Computed values

DFT-r2SCAN gives monoclinic Y3NiSn3 [#12] a states at Fermi level with spin-orbit coupling of 0.50 per eV per atom.
DFT-r2SCAN gives tetragonal Ta2MoPt [#123] a states at Fermi level with spin-orbit coupling of 0.79 per eV per atom.
DFT-r2SCAN gives orthorhombic IrZn3 [#59] a states at Fermi level with spin-orbit coupling of 0.35 per eV per atom and a cohesive energy with spin-orbit coupling of 2.96 eV/atom.
r2SCAN+rVV10 predicts that rhombohedral Ba2NiIr [#160] has a states at Fermi level with spin-orbit coupling of 0.45 per eV per atom.
DFT-r2SCAN gives tetragonal NiRh9Pt2 [#123] a states at Fermi level with spin-orbit coupling of 1.23 per eV per atom and a cohesive energy with spin-orbit coupling of 5.18 eV/atom.
r2SCAN+rVV10 gives monoclinic CuPdTe4 [#10] a states at Fermi level with spin-orbit coupling of 0.58 per eV per atom.
DFT-r2SCAN predicts that rhombohedral SrCa2Pd8Pt [#166] has a states at Fermi level with spin-orbit coupling of 0.66 per eV per atom.
DFT-r2SCAN gives monoclinic Y3Mg7Ir4 [#12] a states at Fermi level with spin-orbit coupling of 0.43 per eV per atom and a cohesive energy with spin-orbit coupling of 4.02 eV/atom.
DFT-r2SCAN predicts that orthorhombic TaVB3 [#63] has a states at Fermi level with spin-orbit coupling of 0.35 per eV per atom and a cohesive energy with spin-orbit coupling of 6.95 eV/atom.
DFT-r2SCAN gives orthorhombic NbV6W5 [#71] a states at Fermi level with spin-orbit coupling of 1.01 per eV per atom and a cohesive energy with spin-orbit coupling of 6.05 eV/atom.
DFT-r2SCAN predicts that tetragonal Sc4HfCo5 [#123] has a states at Fermi level with spin-orbit coupling of 0.34 per eV per atom and a cohesive energy with spin-orbit coupling of 4.85 eV/atom.
DFT-r2SCAN predicts that Sc3RhPt3 [R-3] has a states at Fermi level with spin-orbit coupling of 0.50 per eV per atom and a cohesive energy with spin-orbit coupling of 5.83 eV/atom.
r2SCAN+rVV10 predicts that trigonal TaVCSe2 [#156] has a states at Fermi level with spin-orbit coupling of 0.19 per eV per atom.
DFT-r2SCAN gives SrNi5Sn2 [Immm] a states at Fermi level with spin-orbit coupling of 0.88 per eV per atom.
DFT-r2SCAN predicts that tetragonal Ti2AuGa [#123] has a states at Fermi level with spin-orbit coupling of 0.50 per eV per atom.
DFT-r2SCAN gives rhombohedral Hf2GaC [#166] a states at Fermi level with spin-orbit coupling of 0.26 per eV per atom.
DFT-r2SCAN predicts that HfZr5In6 [Immm] has a states at Fermi level with spin-orbit coupling of 0.60 per eV per atom.
DFT-r2SCAN gives tetragonal Sr2Pt4Ge3Bi [#115] a states at Fermi level with spin-orbit coupling of 0.43 per eV per atom.
r2SCAN+rVV10 predicts that monoclinic WTe2 (tungsten ditelluride) [#12] has a states at Fermi level with spin-orbit coupling of 0.13 per eV per atom.
DFT-r2SCAN predicts that rhombohedral SrMgAg4Sn2 [#166] has a states at Fermi level with spin-orbit coupling of 0.26 per eV per atom.
DFT-r2SCAN gives hexagonal Ti6IrSe2 [#189] a states at Fermi level with spin-orbit coupling of 0.56 per eV per atom.
DFT-r2SCAN predicts that tetragonal TaRhPtZn [#119] has a states at Fermi level with spin-orbit coupling of 0.19 per eV per atom and a cohesive energy with spin-orbit coupling of 5.52 eV/atom.
DFT-r2SCAN gives orthorhombic Ti3Ta2B6 [#65] a states at Fermi level with spin-orbit coupling of 0.30 per eV per atom and a cohesive energy with spin-orbit coupling of 6.97 eV/atom.
r2SCAN+rVV10 gives trigonal Ba3Pd6Sb2As [#164] a states at Fermi level with spin-orbit coupling of 0.49 per eV per atom.
r2SCAN+rVV10 predicts that orthorhombic Sr3Bi5 [#43] has a states at Fermi level with spin-orbit coupling of 0.47 per eV per atom.
DFT-r2SCAN gives orthorhombic Sc4PdSnO [#63] a states at Fermi level with spin-orbit coupling of 0.45 per eV per atom.
r2SCAN+rVV10 predicts that hexagonal AuBi [#194] has a states at Fermi level with spin-orbit coupling of 0.40 per eV per atom.
DFT-r2SCAN predicts that orthorhombic Mg2PtSn [#36] has a states at Fermi level with spin-orbit coupling of 0.31 per eV per atom.
DFT-r2SCAN predicts that monoclinic Zr4TiBi [#15] has a states at Fermi level with spin-orbit coupling of 1.01 per eV per atom.
DFT-r2SCAN predicts that orthorhombic La4ZnSn3 [#25] has a states at Fermi level with spin-orbit coupling of 0.54 per eV per atom.
DFT-r2SCAN predicts that tetragonal NdAu2Si2 [#139] has a states at Fermi level with spin-orbit coupling of 0.24 per eV per atom.
DFT-r2SCAN predicts that tetragonal CoNi5Pt2 [#139] has a states at Fermi level with spin-orbit coupling of 1.04 per eV per atom and a cohesive energy with spin-orbit coupling of 4.75 eV/atom.